HSE06 hybrid DFT predicts that TiCr2TeS5 (#8) has a computed bandgap energy of 0.0 eV.

optB88-vdW gives a neutral missing molybdenum atom (site 5 of 5) in WMo11 (#71) (cell size N_atoms = 24) a near-Fermi-level density of states (DOS, window half-width ≈ 0.4 eV) of 0.709 states/eV per atom.

HSE06 hybrid DFT predicts that Bi3SbS6 (Cmc21) has a cell volume per atom of 27 A^3/atom.

SCAN predicts that Zn substituting for Sn in L12 Ni3Sn (Pm-3m) (1 in 8) has a near-Fermi-level density of states (DOS, window half-width ≈ 0.4 eV) of 0.886 states/eV per atom.

HSE12s gives SbTeSe (#12) an electron band mass of 0.23 m_0.

DFT (PBEsol) predicts that Mn3Pt4Ni4 (#71) has a magnetization M of 0.9 Bohr magnetons per atom.

HSE06 hybrid DFT gives VAu8 (001) (#139) (film thickness 4.0 Å) (remark: not the ground state; doubtful) an electron spin polarization in an energy window around EF of -34.59 %.

EV93 predicts that a silver atom occupying a calcium lattice site in CaZnO2 (#62) (on 1 of 8 sublattice sites) has a total magnetization of the cell of 0.992 μ_B and a largest on-site spin moment of 0.312 μ_B.